Computed values

FeCoNi4 (space group Pmm2) by rev-vdW-DF2 => magnetic moment 1.10 μB per atom